Simulation summary

Calculations on SnSiO₄ in Cmmm with PBE0 yield a computed minimum direct band gap of 4.360 eV. Calculations on CsCl-type NbRu with DFT (LDA) yield a mass density of 10.67 g cm⁻³, a mean nearest-neighbour distance of 2.696 angstrom, an a-axis length of 3.114 angstrom and a ⟨d⟩ from the Nb site to its 8 NNs of 2.696 angstrom. As measured, NbRu (Pm-3m) has a = 3.185 Å (β austenite, B2, high-temperature phase). With HSE06@PBE, we obtain for NaLaZr2O6 in Pmm2 (at 9 GPa) a computed minimum direct band gap of 5.575 eV. With rev-vdW-DF2, we obtain for IrPt₃Ge₂Si₂ in Pm (under biaxial strain of +3% in the (001) plane) a mean density of states in a window of roughly ±0.2 eV centred on EF of 0.287 states/eV per atom, an energy relative to the unstrained structure of 23.03 meV/atom and an average of the two in-plane principal stresses (tension taken as positive) of 7.308 GPa.